vacant O site in amorphous InGaZnO4 (3 K/ps quench), mean value over the sites by DD-PBE0 (remark: a learned potential made the glass; not checked against measurements; leaves out sites that trap nothing, so probably too deep for the whole film; some of its traps are shallow in r2SCAN, and may ionise in a larger cell) => transition level below conduction band (+2/0) 0.30 eV, transition level below conduction band (+2/0, after any downhill hop at each charge) 0.16 eV, transition level below conduction band (+2/0, with both charges kept at one site) 0.54 eV
wurtzite aluminium nitride in P63mc, Ge_N, overall spin moment 2 μB when the defect charge is +3, 3 μB when it is +2 by HISS + one-dimensional multiphonon theory with HSE06 coupling (remark: one charge is never the lowest (negative U); a lower electronic state was found; one vibration describes it poorly; the repulsion is overstated; such values missed their lab check badly, and real capture can be far faster) => direct multiphonon capture cross-section at 300 K (hole capture at charge +2) 1.6e-19 cm²